Computed values

According to r2SCAN+rVV10, the reaction Si-CH3 + H2 → Si-H + CH4 of one molecule with one Si-CH3 bond in organosilicate glass (SiCOH) in porous form (methyl:Si = 2:3, cell formula Si27C18O45H54) (once the molecule has reacted with one 1.84 Å bond taken as typical, where the attacked silicon was bonded to 3 O and 1 C and the departing carbon to 3 H and 1 Si, making angles of 111°, 111° and 112° with the bond) (remark: the glass is a bond-switching model) has a distance of the molecule's attacking hydrogen atom from the attacked silicon atom of 1.47 Å. At the r2SCAN+rVV10 level, the reaction Si-CH3 + H2 → Si-H + CH4 of one molecule with one Si-CH3 bond in a-SiC:H (42 at.% H, Si40C44H60) (at one 1.88 Å bond picked as typical, with the attacked Si bonded to 4 C, and the leaving C to 3 H and 1 Si at angles of 106°, 108° and 120° to the bond, in the product) (remark: the glass is a bond-switching model) shows a distance of the molecule's attacking hydrogen atom from the attacked silicon atom of 1.50 Å. At the r2SCAN+rVV10 level, the reaction Si-OH + H2 → Si-H + H2O of one molecule with one Si-OH bond in amorphous SiO2 with one OH group to six Si (modelled as Si36O75H6) (at one 1.62 Å bond picked as typical, with the attacked Si bonded to 4 O, and the leaving O to 1 H and 1 Si at an angle of 116° to the bond, in the product) (remark: the glass is a bond-switching model) shows a distance of the molecule's attacking hydrogen atom from the attacked silicon atom of 1.46 Å. At the r2SCAN+rVV10 level, the reaction Si-CH3 + H2 → Si-H + CH4 of one molecule with one Si-CH3 bond in hydrogenated amorphous silicon carbonitride (SiCN:H) with 39% H (modelled as Si36N22C28H54) (at one 1.87 Å bond picked as typical, with the attacked Si bonded to 2 N and 2 C, and the leaving C to 3 H and 1 Si at angles of 107°, 111° and 115° to the bond, in the product) (remark: the glass is a bond-switching model) shows a distance of the molecule's attacking hydrogen atom from the attacked silicon atom of 1.48 Å.